DFT results

According to HSE06, Hᵢ-N_O in m-ZrO₂ (charge -1, spin 1/2, on the O site with 3 Zr at a mean 2.09 Å, about C1 symmetry, nucleus: Zr with 7 O at 2.03 to 2.28 Å, 3.35 Å from the atom with the most spin) (remark: hardly checked against measurements for such a metal; this charge is never the stable one; much of the isotropic part may be the PAW potential's error; the isotropic part is numerically unsure by about 3 MHz; the orbital term is left out, and may be large; the isotropic part lacks core polarization) has an isotropic ⁹¹Zr HFCC of 10.7 MHz.
At the a collision-limit estimate on r²SCAN-D4//PBE0-D3(BJ) level, the gas-phase reaction CdF → Cd + F (remark: not checked against measurements) shows an upper-limit estimate of log10(k∞ / s⁻¹) at T = 200 °C of -15.3, an upper-limit estimate of log10(k∞ / s⁻¹) at T = 300 °C of -10.1 and an upper-limit estimate of log10(k∞ / s⁻¹) at T = 400 °C of -6.5.
According to LAK with a full core hole on r²SCAN geometries, an O atom (of a hydroxyl; neighbours Ga at 1.94 Å (which has 4 O), Zn at 2.05 Å (4 O), Zn at 2.21 Å (5 O); H at 0.998 Å; 1.0 Å from the defect) at interstitial H (charge +1; as a hydroxyl; nearest metals Ga at 2.4 Å, Zn at 2.5 Å, Zn at 2.6 Å, Zn at 2.8 Å and Ga at 2.9 Å) in amorphous In-Ga-Zn oxide (In:Ga:Zn = 1:1:2) (1 eV broadening, energy scale calibrated to ZnO's measured peak) (remark: such values missed their lab check; a learned potential made the glass) has a photon energy at which the O K-edge absorption cross section first reaches 0.25 Mb of 534.29 eV, a spectral centroid Ec of the oxygen K-edge absorption in the range 528 to 548 eV of 539.44 eV, a position of the 1st of 3 absorption peaks at the O K edge of 537.1 eV, an O K-edge NEXAFS peak energy (2nd peak out of 3) of 538.7 eV and an O K-edge photoabsorption peak location (no. 3 of 3) of 546.5 eV.
According to r²SCAN, H_O (one H on an O site) in amorphous In-Ga-Zn oxide with In:Ga:Zn = 1:2:1 (remark: a learned potential made the glass; not checked against measurements; the RPA puts such levels lower in energy; some of its traps are shallow in r2SCAN, and may ionise in a larger cell) has a standard deviation of the ε(+1/-1) transition level across defect sites of 0.31 eV and a SD of the (+1/-1) CTL over sites, with any downhill hop taken in both charge states of 0.28 eV.
At the r²SCAN+rVV10//rev-vdW-DF2 level, WAl₅(101̄0) (P6₃22) (outer planes as cut: Al3W/Al4/Al3W/Al2 at depths of 0.0/1.4/2.9/4.2 Å) (remark: not checked against measurements) shows a workfunction of 4.20 eV.
At the LC-ωPBE-D3(BJ)/SMD//B3LYP-D4 level, the aqueous cleavage of the Si-O bond of SiF-O at a corner of the cube Si8O12, whose other corners bear H (a cluster model of SiO2) by H3PO4 (associative pathway, 3 additional explicit waters, etchant concentration 1 mol/L) (remark: this method missed its lab check) shows a G_rel of the reactant complex (RC) at 25 °C, with the infinitely separated reactants set to zero of 22.7 kJ/mol, an activation free energy from the separated reactants to the first transition state (Si–O bond formation) at 25 °C of 55.3 kJ/mol, a G_rel of the intermediate (adduct, 25 °C, separated reactants as reference) of 22.7 kJ/mol, a free-energy change from the separated reactants to the second transition state (Si–O bond scission accompanied by hydrogen transfer) at 25 °C of 69.2 kJ/mol and a G(product complex) − G(separated reactants) at 25 °C of 18.8 kJ/mol.
According to LAK on r²SCAN geometries, an O atom (bonded to 1 In and 3 Zn; 3.56 Å from the defect) at an O vacancy (charge +2; the missing O was bonded to 1 In and 3 Zn; nearest metals Zn at 2.3 Å, Zn at 2.3 Å, Zn at 2.5 Å, In at 2.5 Å and Zn at 3.0 Å) in amorphous oxide of In and Zn in the atomic ratio 1:1 (remark: such values missed their lab check; a learned potential made the glass) has a ¹⁷O quadrupolar coupling constant C_Q of 2.21 MHz.
According to r²SCAN+rVV10, Er-doped monoclinic HfO₂ (P21/c) with Er on 6.25% of cation sites and charge-compensating vacancies on 1.56% of O sites (in-plane lattice fixed to the polar phase's (111) plane at +2% biaxial strain, most stable orientation of this phase, one Hf₃₀Er₂O₆₃ special quasirandom structure) has a mean Bader charge on Er atoms of 2.20 e, a mean Bader charge on Hf atoms of 2.71 e and a mean Bader charge on O atoms of -1.36 e.